DFT results

LiBaPO₄ [P31c] / DFT-r2SCAN / m_n* parallel to the (001) plane: 0.55 mₑ / electron effective mass along the c axis: 0.69 mₑ
Tl₂CeSmS₄ (thallium cerium samarium sulfide) [P2/m] / r2SCAN+rVV10 / m_e* at 11° from c: 3.4 mₑ / conduction-band effective mass along b: 3.6 mₑ / m_e* at 11° from the (100) plane normal: 6.0 mₑ
LiNpSn₂Br₈ (lithium neptunium tin bromide) [P2/m] / r2SCAN+rVV10 / electron effective mass along an axis tilted 20 degrees from [101̄]: 18 mₑ / m_e* at 22° from the (100) plane normal: 47 mₑ
HfAt₂O₇ [Cmcm] / DFT-r2SCAN / electron effective mass along the c axis: 0.89 mₑ / conduction-band effective mass along b: 1.8 mₑ / electron effective mass along a: 2.0 mₑ